Simulation summary

Compound	Space group	Functional	Bulk modulus [GPa]
Ti6GaSb	Pm-3	r2SCAN meta-GGA	117
In2Te3	Imm2	r²SCAN+rVV10	25
Sn2NiLa3	Pnma	r2SCAN meta-GGA	53
V3ZnO7	Pnma	r²SCAN+U	81